First-principles data

We ran HSE06 on r2SCAN geometries on an O atom (bonded to 1 In, 1 Ga and 1 Zn; 3.92 Å from the defect) at an O vacancy holding one H (charge +1; as H on metal; the missing O was bonded to 2 Ga and 1 Zn; nearest metals Zn at 2.2 Å, Ga at 2.2 Å, Ga at 2.4 Å, Zn at 2.8 Å and Ga at 3.2 Å) in InGaZnO4 with an amorphous structure (remark: such values missed their lab check; a learned potential made the glass) and found that its ¹⁷O quadrupole coupling C_Q (eQV_zz/h) is 3.54 MHz.
When an O atom (bonded to 2 In, 1 Ga and 1 Zn at 1.91 to 2.30 Å) in amorphous phase of In-Ga-Zn-O with 2:2:1 cation stoichiometry (melt-quench model no. 2, without defects) is calculated with HSE06 on r2SCAN geometries (remark: such values missed their lab check; a learned potential made the glass), the ¹⁷O quadrupole coupling C_Q (eQV_zz/h) is -4.42 MHz.
We ran LAK on r2SCAN geometries on an O atom (bonded to 3 In at 2.03 to 2.14 Å) in amorphous indium-zinc oxide (5:1 In:Zn) (melt-quench model no. 2, without defects) (remark: such values missed their lab check; a learned potential made the glass) and found that its ¹⁷O quadrupole coupling C_Q (eQV_zz/h) is 4.85 MHz.
When an O atom (bonded to 2 In and 1 Zn; 2.96 Å from the defect) at interstitial H (charge +1; as a hydroxyl; nearest metals In at 2.7 Å, Ga at 2.7 Å, In at 2.8 Å, In at 2.8 Å and Ga at 3.2 Å) in amorphous phase of In-Ga-Zn-O with 4:2:3 cation stoichiometry is calculated with HSE06 on r2SCAN geometries (remark: such values missed their lab check; a learned potential made the glass), the ¹⁷O quadrupole coupling C_Q (eQV_zz/h) is 5.59 MHz.